Calculated properties

Formula & Space group & Case & experiment & Theory & Remark & Result \\
\hline
Rb5SrK2Zn4Ge4 & Cm & far pair & - & HSE12s & - & theoretical largest gap near E$_{F}$ 0.425 eV; largest on-site spin moment 0.000 μB \\
wurtz-stannite Cu$_{2}$HgSiS$_{4}$ & - & Mo dopant on a Si site, 1/4 substitution & - & HSE06 & - & theoretical largest gap near E$_{F}$ 1.271 eV; theoretical energy separation between the highest filled and lowest empty states 1.271 eV; net spin magnetic moment per cell 2 μB; largest on-site spin moment 1.537 μB \\
TlCdZrF$_{7}$ & #63 & Cu dopant on a Cd site, 1/4 substitution & - & HSE06 & - & theoretical largest gap near E$_{F}$ 3.917 eV; theoretical energy separation between the highest filled and lowest empty states 3.917 eV; net spin magnetic moment per cell 1 μB; largest on-site spin moment 0.871 μB \\
ordered Cs$_{0.6}$Li$_{0.4}$Br & #8 & - & - & HSE06 & - & theoretical largest gap near E$_{F}$ 5.459 eV; theoretical energy separation between the highest filled and lowest empty states 5.459 eV \\
SiC$_{2}$N$_{4}$ & #224 & Cl dopant on a N site, 1/16 substitution & - & DD-r²SCANH & - & theoretical largest gap near E$_{F}$ 7.176 eV; theoretical energy separation between the highest filled and lowest empty states 7.176 eV \\
ilmenite cadmium metastannate & - & Ca dopant on a Cd site, 1/8 substitution & undoped CdSnO3 (ilmenite, R-3): band gap 3.07 eV & RS-DDH+SOC & - & theoretical largest gap near E$_{F}$ 3.532 eV; theoretical energy separation between the highest filled and lowest empty states 3.532 eV \\
RbMg$_{4}$Bi$_{3}$ & #123 & - & - & DD-r²SCANH & - & theoretical largest gap near E$_{F}$ 1.175 eV; theoretical energy separation between the highest filled and lowest empty states 1.175 eV \\
KAgF4 & I4/mcm & O substituting for F, 12.5% O & - & LDA & - & theoretical largest gap near E$_{F}$ 3.057 eV; theoretical energy separation between the highest filled and lowest empty states 0.102 eV \\
monoclinic tungstia & #14 & - & band gap 2.76 eV & GW (G₀W₀@r²SCAN) & doubtful: the cell's symmetry or starting geometry may have kept it from a lower structure & theoretical largest gap near E$_{F}$ 3.044 eV; theoretical energy separation between the highest filled and lowest empty states 3.044 eV \\
calcium metatantalate & #12 & - & CaTa2O6 (phase not stated): band gap 4.0 eV & HISS & - & theoretical largest gap near E$_{F}$ 6.721 eV; theoretical energy separation between the highest filled and lowest empty states 6.721 eV \\
CrVP2O8F2 & P-1 & neutral F vacancy, 28-atom cell & - & HSE06 & - & theoretical largest gap near E$_{F}$ 1.989 eV; theoretical energy separation between the highest filled and lowest empty states 1.989 eV; net spin magnetic moment per cell 7 μB; largest on-site spin moment 2.565 μB \\
Cu$_{2}$MnGeS$_{4}$ & #121 & Cd dopant on a Cu site, 1/8 substitution & undoped Cu2MnGeS4 (Pmn21): band gap 1.9 eV & r2SCAN & - & theoretical largest gap near E$_{F}$ 0.378 eV; theoretical energy separation between the highest filled and lowest empty states 0.000 eV \\
ordered Mg$_{0.125}$Hg$_{0.25}$Zn$_{0.625}$S & #156 & - & - & r2SCAN & - & theoretical largest gap near E$_{F}$ 1.088 eV; theoretical energy separation between the highest filled and lowest empty states 1.088 eV \\
Rb$_{2}$H$_{2}$SeO$_{2}$Cl$_{4}$ & #36 & F dopant on an O site (3-fold site), 1/8 substitution & - & r²SCAN+D3(BJ)-ATM & - & theoretical largest gap near E$_{F}$ 1.353 eV; theoretical energy separation between the highest filled and lowest empty states 1.353 eV \\
ordered Mg$_{0.5}$Zn$_{0.5}$S$_{0.625}$Te$_{0.375}$ & #156 & Br dopant on a S site (site 3 of 5), 1/15 substitution & - & HSE06 & doubtful & theoretical largest gap near E$_{F}$ 0.443 eV \\
B20 CoSi & P213 & - & - & HSE06 & - & theoretical largest gap near E$_{F}$ 0.218 eV; theoretical energy separation between the highest filled and lowest empty states 0.000 eV \\